formula	space group	functional	lattice constant a [Å]	lattice constant b [Å]	lattice constant c [Å]
Ga4Al4As7Sb	#8	r²SCAN	26.54	4.057	7.024